Calculated properties

formula & space group & case & functional & result \\
\hline
Au2SiS3 & No. 9 & - & HSE06@PBE & calculated band gap 2.21 eV \\
W4MoN5 & Cm & at 12 GPa & LDA (VWN) & electronic density of states near the Fermi level (within about 0.2 eV) 0.512 states/eV per atom \\